Simulation summary

DD-RSH-CAM run on B-Ta2O5, Ir_Ta finished: most positive stable charge state = 3 e, lowest stable defect charge state = -2 e